First-principles data

Calculations on HfZrC [F-43m] with r2SCAN yield a ρ(300 K) of 23.6 uOhm cm.

Calculations on Lu2Hf3 [Cmcm] with r2SCAN yield a ρ(300 K) of 89.1 uOhm cm.

Calculations on ReRh [Pnma] with r2SCAN yield a ρ(300 K) of 15.3 uOhm cm.

Calculations on YAlGeTe [P-3m1] with r2SCAN yield a ρ(300 K) of 134.3 uOhm cm.

With r2SCAN, we obtain for Zr3Ta2Ga3C [P6_3/mcm] a ρ(300 K) of 77.5 uOhm cm.

With PBEsol, we obtain for VRu3Ir2 [P-62m] a ρ(300 K) of 14.7 uOhm cm.